Calculated properties

Calculations on PbSc4S3 in I4/mmm with r2SCAN+rVV10 yield an area-averaged γ of the equilibrium crystal shape (ECS) of 0.62 J/m2, a fractional area of the dominant set of symmetry-equivalent faces on the Wulff polyhedron of 72 %, a Wulff shape flatness of 1, an equilibrium crystal shape (ECS) elongation of 1.26, a sphericity (Wulff construction) of 0.80 and a formation energy at a particle size of 5 nm of -1.526 eV per atom.
Measurements on As2Te3 (C2/m) find a formation enthalpy of -9 kcal/mol (298 K). Calculations on beta′-arsenic(III) telluride in P2_1/m with r2SCAN+D4 yield an E_form of 0.01 eV per atom.